Within r²SCAN, cubic AgCu<sub>3</sub>I<sub>4</sub> (space group No. 215) (remark: doubtful: it includes the strain energy of another functional's geometry) is found to have an energy of mixing from CuI and AgI in the F-43m structure of 10.70 meV/atom.